DFT results

[r²SCAN] Pb3InZr5 (space group P63/mcm): imaginary part of the dielectric constant due to interband transitions at 3 eV = 15, imaginary part of the dielectric constant due to interband transitions at 5 eV = 13
[r²SCAN+rVV10] Tl2PbNb2O7 (space group C2/m): Tl 6s electron count per atom (filled states) = 1.8, Tl 6s-band center vs. VBM (occupied states) = -3.35 eV, Tl 6p electron count per atom (filled states) = 0.6, Tl 6p-band center vs. VBM (occupied states) = -3.59 eV, Pb 6s electron count per atom (filled states) = 1.9, Pb 6s-band center vs. VBM (occupied states) = -5.80 eV
[r²SCAN] LaCuGa (space group P-6m2): ΔEf = -0.49 eV per atom
[r²SCAN] AlLa4LiO8 (space group Cmmm): Al–O nearest-neighbor distance = 1.82 Å, Li–O nearest-neighbor distance = 1.96 Å, La–O nearest-neighbor distance = 2.33 Å
[r²SCAN] Zn11AuMg (space group C2/m): DOS(EF) = 0.28 per eV per atom
[r²SCAN] GaRu5Mg2B2 (space group Pmc21) (remark: metallic, and in good metals electrons carry most of the heat): K/G = 2.40, longitudinal speed of sound = 6.08 km s⁻¹, transverse sound velocity = 3.15 km s⁻¹, average speed of sound = 3.52 km s⁻¹, θD = 448 K, lower limit of lattice thermal conductivity = 1.3 W/(m·K)
[r²SCAN] Ga4PtRh (space group I41/amd): imaginary part of the dielectric constant due to interband transitions at 3 eV = 9.3, imaginary part of the dielectric constant due to interband transitions at 5 eV = 3.9
[r²SCAN] InAuHf6 (space group Pm-3): elastic constant C11 = 249 GPa, elastic constant C12 = 57.1 GPa, elastic constant C44 = 54.2 GPa